First-principles data

## Cu10Al3ZnGa2 (Amm2)
PBEsol results
remark: doubtful: the cell and its end members may not have kept one structure
alloy formation enthalpy from the I4/mmm parent compounds Cu5Zn2Ga and Cu5Al2Ga: -3.910 meV per atom